{"formula": "Hf₃VFe₄", "sg": "P4/mmm, tetragonal", "xc": "r2SCAN", "remark": "doubtful", "formation energy [eV per atom]": -0.1}
{"formula": "AgAlPbTe₄", "sg": "I4̄, tetragonal", "xc": "MACE-MPA-0 (machine-learned potential)", "formation energy [eV per atom]": -0.2}
{"formula": "Sr2CoPd3Ga4", "sg": "P-4m2", "xc": "r2SCAN", "formation energy [eV per atom]": -0.6}
{"formula": "Pd₄Si", "sg": "P4/nmm, tetragonal", "xc": "PBEsol", "formation energy [eV per atom]": -0.5}